First-principles data

| Crystal | Case | Functional | Remark | Result |
|---|---|---|---|---|
| amorphous HfO$_{2}$ surface bearing 6.7 OH groups per nm² | reaction O-H* + Ru(EtCp)(dmpd) → O-Ru(dmpd)* + EtCpH (Ru(EtCp)(dmpd) = (2,4-dimethylpentadienyl)(ethylcyclopentadienyl)ruthenium), 1.19 nm² periodic slab, gas held at 10 Pa | transition-state theory on rev-vdW-DF2//r2SCAN+rVV10 | this method missed its lab check on sticking probabilities; crowded by its periodic images; one patch of a glass that a learned potential made; with estimated vibrations | log10 of the rate constant of the reaction from the adsorbed state in s⁻¹ (250 °C) -6.4 |
| amorphous InGaZnO4 (cooled at 3 K/ps) | O atom (bonded to 1 In, 1 Ga and 2 Zn at 1.91 to 2.33 Å), defect-free, quenched sample 1 | HSE06 on r2SCAN geometries | such values missed their lab check; a learned potential made the glass | quadrupole coupling C_Q of ¹⁷O 3.77 MHz |
| surface of dried amorphous SiO$_{2}$, with exposed Si atoms under strain and 1.4 free OH per square nanometre | C atom (in C8H11O2Si; bonded to 3 H and O; one of 2 alike) of reacted SiPh(OMe)3 (split into C8H11O2Si (on O) and CH3O (on Si)), adsorption density 0.69 nm⁻² | PBEsol ΔSCF on r2SCAN+rVV10 geometries | not checked against measurements; one small patch, and a learned potential made the glass; the surface is metastable, as it has a lower form; other products may be lower | core-level C 1s binding-energy shift (relative to C bonded to 3 H and O in gaseous SiPh(OMe)3) -0.87 eV |
| bare Ru(0001) surface | HfI4 adsorbed on a full inhibitor layer of butanethiol (bound by BuSH → C4H9S* + ½ H2; 5.7 per nm²), less one molecule per cell,, 1.57 nm² periodic slab, gas held at 10 Pa | transition-state theory on rev-vdW-DF2//r2SCAN+rVV10 | not checked against measurements; it binds more strongly between the inhibitors; rates may be too high at low temperature; with estimated vibrations | log10 of the equilibrium fractional coverage by the intact molecule, ignoring reactions (250 °C) -8.8 |